cubic FrTlCl₃ in Fm3̄m, #225, Ga incorporated on the Tl sublattice (GaTl) (site 1 of 2), 1 in 8 | HSE06 | substitution energy E_sub -1.6 eV
rhombohedral YScO₃(101̄1) surface in R3̄, #148, 13.6 Å film | HSE03+SOC | ionization potential (IP) 5.4 eV
monoclinic LuScNb₂O₈ in P2, #3 | SevenNet-0 (machine-learned potential) | heat of formation -3.1 eV/atom
CaAg2S2 in P-3m1 | MS2 | conduction-band effective mass 0.18 m_e